bilayer of a-HfO2 on top of a-InGaZnO4, interstitial O (charge +1; spin moment 1 μB; 4.2 Å into the amorphous HfO2 from the interface; nearest its centre are O at 0.0 Å, O at 1.3 Å and Hf at 2.4 Å) in a stack | PBEsol on HSE06 geometries (remark: atoms' shifts narrowly missed their lab check; one small model of the interface; includes a wider rearrangement of the stack; atoms move off their sites) | defect-induced initial-state Hf 4f core-level shift for one atom 2.7 Å from the defect center 0.39 eV | change in O 1s binding energy on introducing the defect (initial-state model, 2-atom average at 2.8 Å from the defect centre) 0.12 eV | defect-induced initial-state O 1s core-level shift for one atom 2.9 Å from the defect center 0.11 eV | defect-induced initial-state O 1s core-level shift for one atom 3.4 Å from the defect center 0.19 eV | defect-induced initial-state Hf 4f core-level shift for one atom 3.4 Å from the defect center 0.26 eV | defect-induced initial-state O 1s core-level shift for one atom 3.5 Å from the defect center 0.25 eV
Si0.5Ge0.5(100)-(2×1):F (one F per dimer atom), etch step (*Ge)(*Si)GeF2 + H(g) → (*Si)GeHF2 + *Ge• (H• breaking the Ge-Ge back bond; once the site has reacted with 1 F2), at a site with one Ge that starts bonded to F at 1.72, F at 1.78, Si at 2.40 and Ge at 2.43 Å, whose 2.43 Å bond breaks, 1.22 nm² cell | RPBE//r²SCAN+rVV10 (remark: not checked against measurements; one random arrangement of the alloy) | product energy minus the sum of the isolated reactant energies -1.05 eV | ΔE_rxn (separated reactants → product, best site found) -1.21 eV
amorphous In-Zn oxide (In:Zn = 1:5), Zn atom (bonded to 4 O; 3.63 Å from the defect) at an O vacancy (charge 0; the missing O was bonded to 1 In and 3 Zn; nearest metals Zn at 1.7 Å, In at 1.8 Å, Zn at 2.1 Å, Zn at 2.2 Å and Zn at 3.2 Å) | r2SCAN meta-GGA (remark: such values missed their lab check; a learned potential made the glass; includes a lasting rearrangement of the glass) | zinc-67 quadrupolar coupling C_Q 20.6 MHz | η (EFG) 0.11
bare Mo(110) slab, surface Mo atom (bonded to 10 Mo, and to O of the adsorbate; 0.1 Å above the adsorbate-free surface's top heavy atom; one of 2 alike) beside intact adsorbed Cr(CO)6, coverage 0.89 per nm² | RPBE ΔSCF on r²SCAN+rVV10 geometries (remark: its lab check passed, but had no case like this) | Mo 3d5/2 binding energy (referenced to the Fermi level, calibrated to one measured line) 227.83 eV | Mo 3d5/2 chemical shift referenced to the substrate's own Mo 3d5/2 line -0.07 eV
OH-terminated α-cristobalite SiO2(101) with 4.9 OH nm⁻² as single silanols, reaction O-H* + SiI4 → O-SiI3* + HI (first ligand exchange), 1.63 nm² cell | RPBE//r²SCAN+rVV10 (remark: r2SCAN+rVV10 missed its lab check on barriers) | reaction barrier with respect to the adsorbed initial state 1.23 eV | transition-state energy relative to the separated reactants 1.55 eV | reverse barrier height measured from the adsorbed product state 1.50 eV | overall kinetic barrier (largest E_later − E_earlier over all pairs of states, counting desorption) 1.55 eV
amorphous InGaZnO4 surface model (OH coverage = 6.9 nm⁻²), band of the Al-O stretch of OH bonded to Al and In (mixed with the symmetric Al-C stretch of CH3 bonded to Al; 2 modes per cell) at the reacting site after the step O-H* + AlMe3 → O-AlMe2* + CH4, 1.2 nm² cell | GGA-PBEsol (remark: such values missed their lab check in r2SCAN+rVV10; one small patch, and a learned potential made the glass; the product may have lower forms) | harmonic vibrational frequency (intensity-weighted average) 508 cm-1
single Cl atom on free-standing monolayer h-BN with a four-atom hole (one N and its three neighbours) whose 6 edge atoms are each terminated by one H | r²SCAN+rVV10 (remark: r2SCAN+rVV10 missed the one such barrier measured) | energy at the translocation transition state referenced to the gas-phase atom 0.35 eV | energy at the through-sheet transition state with respect to half a Cl2 molecule 1.64 eV | saddle-point energy for passage through the sheet, relative to the pristine-sheet adatom 0.99 eV
β-Si3N4(0001) with 6.0 NH2 and 6.0 NH per nm², reaction N-H* + SiH3(NEt2) → N-SiH3* + HNEt2 (first ligand exchange), 1.50 nm² cell | r²SCAN+rVV10 (remark: not checked against measurements) | adsorption energy prior to reaction (negative values indicate binding) -0.54 eV | reaction energy with reactants and products at infinite separation -0.39 eV | reaction energy ΔEr before product desorption, referenced to the separated reactants -0.68 eV | ΔE_des (gaseous product) 0.29 eV
hydroxylated m-ZrO2(-111) slab with 4.5 bridge-bonded OH per nm² of surface, N atom (in C6H18N3Ti; bonded to 2 C and Ti, and to Zr of the surface; one of 2 alike) of the adsorbed product of the step O-H* + Ti(NMe2)4 → O-Ti(NMe2)3* + HNMe2, coverage 0.75 per nm² | r²SCAN ΔSCF on r²SCAN+rVV10 geometries (remark: not checked against measurements; the product may have lower forms) | N 1s core-electron binding energy shift ΔCEBE relative to N with 2 C and Ti as bonded neighbours in Ti(NMe2)4 vapour -0.28 eV | initial-state part of the N 1s shift (relative to N bonded to 2 C and Ti in gaseous Ti(NMe2)4) 0.74 eV | final-state (screening) part of the N 1s shift (relative to N bonded to 2 C and Ti in gaseous Ti(NMe2)4) -1.02 eV
Sb(N(CH3)2)3 + SiH4 → Sb(N(CH3)2)2(SiH3) + HN(CH3)2 (silylation, gas phase) | ωB97M-V//ωB97X-D3(BJ) (remark: not checked against measurements) | enthalpy of activation at 298 K (singlet pathway, from separated reactants) 120.7 kJ/mol
zirconium nitride in Fm-3m, Mn on Zr's site at the coherent twin boundary through the cations on (111) | r2SCAN meta-GGA (remark: not checked against measurements; the reference site may not be converged) | E_seg at the site nearest the fault plane, negative for binding 0.557 eV | E_seg at the most stable site near the fault, negative for binding -0.020 eV | change in fault energy per 1% of sites, estimated for a dilute random solid solution 7.6 mJ/m²
H_i in a-In-Mg-O (In:Mg = 5:1), 145-atom sample no. 1 | HSE06 + transition-state theory with r²SCAN prefactors (remark: a learned potential made the glass; the activation energy is too high, to judge by measurements on In-Ga-Zn oxides) | activation energy of the defect diffusion coefficient, charge +1, 100–400 °C 1.24 eV | log₁₀(D₀ / cm² s⁻¹) for charge state +1, 100–400 °C -2.4
N on O's site near the interface of amorphous Al2O3 on amorphous InGaZn4O7, 0.0 Å into the amorphous Al2O3 from interface 1, at a site bonded to 2 Al + 2 Zn | HSE06 hybrid DFT (remark: one site in one model) | total spin magnetic moment (q = +2) 1 μB | d_min of the N atom (bond to O, q = +2) 1.361 Å | IAO partial charge on N (charge state +2) -0.47 e | largest atomic Hirshfeld spin population, on N, charge state +2 0.66 μB
reactant complex of the gas-phase abstraction Pt(CH3)2(cod) + F → Pt(cyclo[CH2CH2CHCHCH2CHCHCH])(CH3)2 + HF, doublet; cod: 1,5-cyclooctadiene | r²SCAN-D4//ωB97X-D3(BJ) (remark: not checked against measurements) | enthalpy minus the summed enthalpies of the isolated reactants, all at 298 K -206.0 kJ/mol
Na interstitial near the amorphous HfO2/amorphous InGaZn4O7 interface, 1.0 Å into the amorphous InGaZn4O7 from interface 2, bonded to 6 O + 1 Zn at charge +1 | HSE06 hybrid DFT (remark: one site in one model; shallow levels aren't counted; includes a wider rearrangement of the stack; the defect moves or rebonds away from this site) | charge state stable throughout the band gap of amorphous InGaZn4O7 1 e
polar orthorhombic (Pca21) ZrO2 with La on 6.25% of the cation sites and Nb on 6.25% of the cation sites, (001) film at 0% biaxial strain, one quasi-random Zr28La2Nb2O64 cell, uniform polarization reversal with oxygen crossing the cation planes, through Pbcm | GGA-PBEsol (remark: not checked against measurements) | barrier height for polarization switching 124.8 meV per formula unit | relative energy of the reversed state (initial state = 0, dopants not redistributed) 0.8 meV per formula unit | ferroelectric polarization Ps along c, half of the total reversal 2P_s 67.8 μC/cm²
initially bare Si(100), with buckled dimers (p(2×2)), after adding 13.5 F per nm², one impact of a neutral 25 eV He atom, incident along the normal, on a line that passes 0.72 Å from F 1.0 Å above the top and 1.81 Å from Si 0.2 Å below the top, slab at 0 K | r²SCAN molecular dynamics (remark: one trajectory, not a mean) | E_kin of the remaining atoms at the final time step (271 fs) 7.85 eV | net potential energy gained by the end of the 271 fs simulation 6.62 eV | accumulated damping loss E_damp to the surrounding solid at the last time step (t = 271 fs) 3.90 eV
fluorinated α-phase Al2O3(0001) with 10.2 F per square nanometre, reaction Al* + F* + iPrOH(g) → Al(OiPr)* + HF(g) at a top Al atom (originally bonded to 3 F and 3 O), in a rebuilt form of the surface, 1.37 nm² cell | RPBE//r²SCAN+rVV10 (remark: not checked against measurements; the surface has many rebuilt forms, and lower ones may exist) | energy change on ligand uptake -0.17 eV
the gas-phase protolysis Ni(CH2CHCH2)2 + HI → Ni(CH2CHCH2)I + CH3CHCH2 | transition-state theory with Eckart tunneling on ωB97M-V//ωB97X-D3(BJ) (remark: this method missed its lab check on rates) | base-10 logarithm of the limiting high-pressure rate constant k∞ in cm³ molecule⁻¹ s⁻¹ at 100 °C -16.0 | base-10 logarithm of the limiting high-pressure rate constant k∞ in cm³ molecule⁻¹ s⁻¹ at 200 °C -15.4 | base-10 logarithm of the limiting high-pressure rate constant k∞ in cm³ molecule⁻¹ s⁻¹ at 300 °C -14.9 | base-10 logarithm of the limiting high-pressure rate constant k∞ in cm³ molecule⁻¹ s⁻¹ at 400 °C -14.6
monoclinic hafnium oxide in P21/c, Sn-on-Hf substitution next to a Cu interstitial defect (Sn_Hf–Cu_i), charge +2, spin 1/2, about C1 symmetry, nucleus: O with 1 Cu at 1.93 Å, 2 Hf at 2.14 to 2.22 Å and 1 Sn at 2.15 Å, 1.93 Å from the atom with the most spin | HSE06 hybrid DFT | oxygen-17 hyperfine interaction tensor eigenvalue closest to zero -24.6 MHz | ¹⁷O A-tensor eigenvalue of intermediate magnitude -25.0 MHz | ¹⁷O principal hyperfine coupling constant (largest in magnitude) -71.5 MHz | core-polarisation term of the isotropic ¹⁷O HFCC 12.2 MHz
shorted FeCAP made of (001)-oriented Pca21 Hf0.5Zr0.5O2 and (111)-oriented, titanium-terminated TiN electrodes, 8 cation planes thick, ordered alloy, rock-salt TiN strained to fit the film, single domain, polarization counted from cubic fluorite, with Ge in place of all the outermost cations at its top interface, polarized toward the top interface | r²SCAN+rVV10 (remark: not checked against measurements) | bulk ⟨Δz⟩ (mean out-of-plane polar cation–anion offset) 0.29 Å
gas-phase dissociative ionization e⁻ + W(CO)4(py) → W(CO)3(py) + CO⁺ + 2 e⁻, py: pyridine | B2GP-PLYP-D3(BJ)//ωB97X-D3(BJ) (remark: not checked against measurements) | reaction threshold energy from thermochemistry at 0 K 15.94 eV
niobium trialuminide in I4/mmm, Mn-on-Al substitution (Mn_Al), the lowest of the inequivalent sites | optB86b-vdW on r²SCAN geometries (remark: not checked against measurements) | dissolution energy of Mn with elemental bulk Mn and Al as reference states 1.09 eV
4H-silicon carbide in P63mc, Ti-on-Si substitution next to an O interstitial defect (Ti_Si–O_i), 4H polytype, charge +1, spin 1/2, on the quasi-cubic site of Si, about Cs symmetry, nucleus: C with 3 Si at 1.86 to 1.89 Å and 1 Ti at 2.01 Å, 3.03 Å from the atom with the most spin | r²SCAN on HSE06 geometries (remark: in a test radical the isotropic part was over 25% off the all-electron value) | isotropic ¹³C hyperfine coupling constant 6.83 MHz | ¹³C anisotropic hyperfine parameter b (A∥ = a + 2b) 4.33 MHz